Simulation summary

compound & system & functional & remark & fixed-geometry 0 → -1 level above the valence-band edge of 4H-SiC [eV] & structural relaxation energy after vertical charging, q = 0 to q = -1 [eV] & fixed-geometry -1 → 0 level above the valence-band edge of 4H-SiC [eV] & structural relaxation energy after vertical charging, q = -1 to q = 0 [eV] & configuration coordinate displacement ΔQ for the 0/-1 transition [amu^½ Å] \\
\hline
V_Si near the interface of SiO$_{2}$ on polar 4H-SiC surfaces (interface model 3) & interface 1: SiO$_{2}$ on the (0001) Si-polar face of 4H-SiC, site 3.2 Å into the 4H-SiC, 4 C neighbours & hybrid DFT (HSE06) & one site in one model; the defect moves or rebonds away from this site; a broken-symmetry spin state; this method missed its lab check; includes rebonding & 3.00 & 1.15 & 1.03 & 0.82 & 11.0 \\